Calculated properties

According to PBEsol, GaN (under uniaxial strain of -3% in the [0001] direction, other dimensions fixed) (remark: doubtful) has a uniaxial tensile stress (negative in compression) of -12.24 GPa.
According to PBEsol, Li3Au in No. 225 (-1.5% uniaxial deformation along [001]) has a uniaxial tensile stress (negative in compression) of -0.130 GPa.
According to PBEsol, MgZn2O3 in No. 139 (-2.25% uniaxial deformation along [001]) (remark: doubtful) has a uniaxial tensile stress (negative in compression) of -4.819 GPa.